DFT results

Crystal & System & Functional & Remark & Site-averaged Ta polar displacement δ_a [Å] & Average polar shift of Ta in the b direction [Å] & Mean polar displacement Δ_Ta along c [Å] \\
\hline
perovskite NaTaO3 & (001) film at +2% biaxial strain, space group Amm2, pseudocubic axes a ≤ b & DFT (LDA) & not checked against measurements; its symmetry isn't settled & 0.049 & 0.000 & 0.000 \\